Ag2NaAsSe4 (I-4) by DFT (r2SCAN) (remark: without LO-TO splitting) -> highest phonon wavenumber at q = 0 (without LO–TO splitting) 267 cm-1